DFT results

According to r2SCAN, Cd substituting for Au in ZrAuGe2 [C2/m] (1 in 8) has a mean density of states in a window of roughly ±0.4 eV centred on EF of 0.402 states/eV per atom.
According to vdW-DF2, the (100) surface of MnAuZn2 [I-4m2] (4.0 Å film) has a total magnetic moment per atom of 1.04 μB per atom.
At the HSE06 level, the (100) face of BaCdAsF [P4/nmm] (slab thickness = 8.8 Å) shows an electron affinity χ of 2.30 eV.
At the PBEsol level, a neutral Ta vacancy (6-fold site) in MgTiTa2O8 [C2] (24-atom cell) shows a total spin magnetic moment of the cell of 5 μB and a maximum local spin moment of 0.976 μB.
At the PBEsol level, InAl4BP6 [Cm] shows an effective mass of electrons of 0.29 m_0.
At the BEEF-vdW level, FrNa2Li2CuP2 [C2/m] shows a calculated bandgap of 0.95 eV.
According to r2SCAN, the (110) face of half-Heusler NaCdAs (slab thickness = 4.6 Å) has a nearest-neighbor distance averaged over all atoms of 2.743 Å, a separation of the film's two opposite outermost atomic planes of 3.282 Å and a minimum nearest-neighbour distance of 2.630 Å.
At the HSE06 level, the (11-20) surface of MgIn6Sn2 [P-3m1] (5.2 Å film) (remark: doubtful: it includes the strain energy of another functional's geometry) shows a surface energy σ of 0.35 J/m2.